| crystal | symmetry | case | method | result |
|---|---|---|---|---|
| MnFe2Co | Cmmm | +3% biaxial strain parallel to (100) | PBEsol | a-axis lattice constant 2.678 Å; lattice parameter b 4.068 Å; c 8.170 Å; crystal density 8.415 g/cm³; avg. NN distance r_NN 2.435 Å; d_min(Fe–first shell) 2.435 Å |
| rhombohedral CsGeCl3 | - | - | HSE06@PBE | calculated direct band gap 2.779 eV |